When a neutral V(O) center (3-fold site) in Ge1 Hf1 O8 Si1 Sn1 [I-4m2] (24-atom cell, from the pure elements) is calculated with DFT (PBEsol), the ΔEf is 3.5 eV. When a neutral C(i) center in tungsten ruthenium nitride WRuN2 [P3m1] (32-atom cell, from the pure elements) is calculated with PET-OMAD-S (machine-learned potential), the ΔEf is 5.5 eV. We ran r2SCAN meta-GGA on a neutral V(Al) center in Al2 N1 P1 [R-3m] (28-atom cell, from the pure elements) and found that its ΔEf is -1.7 eV. We ran DFT (PBEsol) on a neutral v(C) center (next to 4 Ta and 2 V) in vanadium tantalum carbide VTaC2 [P4/mmm] (32-atom cell, from the pure elements) (remark: doubtful: it includes the strain energy of another functional's geometry) and found that its ΔEf is 0.6 eV. We ran MACE-MPA-0 (machine-learned potential) on a neutral Ga(As) center (next to 1 B) in As2 B1 Ga1 [R3m] (28-atom cell, from the pure elements) and found that its ΔEf is 0.8 eV. When a neutral V(B) center in B1 Ga1 N2 [P3m1] (36-atom cell, from the pure elements) is calculated with r2SCAN meta-GGA, the ΔEf is 6.1 eV. We ran DFT (PBE) on a neutral V(Sc) center (site 1 of 3) in yttrium scandium nitride YSc2N3 [C2/m] (24-atom cell, from the pure elements) and found that its ΔEf is 9.8 eV. When a neutral O vacancy (next to 3 Mg and 1 Zn) in MgZn2O3 [P21] (24-atom cell, from the pure elements) is calculated with r2SCAN meta-GGA, the ΔEf is 5.9 eV. We ran DFT (PBE) on a neutral V(Nb) center in tantalum niobium oxide TaNbO5 [Pm] (28-atom cell, from the pure elements) (remark: doubtful: it includes the strain energy of another functional's geometry) and found that its ΔEf is 14.9 eV. We ran DFT-LDA on a neutral Zn vacancy (site 4 of 6) in Zn6SSe5 [P1] (24-atom cell, from the pure elements) (remark: doubtful: it includes the strain energy of another functional's geometry) and found that its ΔEf is 3.4 eV. When a neutral As(i) center in cobalt cadmium arsenide CoCdAs [P4/nmm] (24-atom cell, from the pure elements) is calculated with optB88-vdW (remark: doubtful: it includes the strain energy of another functional's geometry), the ΔEf is 3.2 eV. We ran PBE+D3 on a neutral V(O) center (site 1 of 3) in thortveitite-type indium disilicate (33-atom cell, from the pure elements) (remark: doubtful: it includes the strain energy of another functional's geometry) and found that its ΔEf is 4.5 eV. We ran DFT (PBEsol) on a neutral V(As) center (site 3 of 3) in Al1 As3 Ga5 P3 [Pmm2] (24-atom cell, from the pure elements) and found that its ΔEf is 2.8 eV. We ran rev-vdW-DF2 on a neutral Se(Ge) center in a sheet of Bi1 Ge1 Sb1 Se4 (28-atom cell, from the pure elements) and found that its ΔEf is 1.0 eV. When a neutral V(Ge) center (6-fold site) in ordered Ge2.5Si0.5N4 [R-3m] (28-atom cell, from the pure elements) is calculated with DFT (PBE) (remark: doubtful: it includes the strain energy of another functional's geometry), the ΔEf is 7.0 eV. When a neutral V(Ge) center (site 2 of 2) in Ge2 Sb1 Sc1 Te5 [P3m1] (36-atom cell, from the pure elements) is calculated with SevenNet-0 (machine-learned potential) (remark: doubtful: it includes the strain energy of another functional's geometry), the ΔEf is 0.2 eV.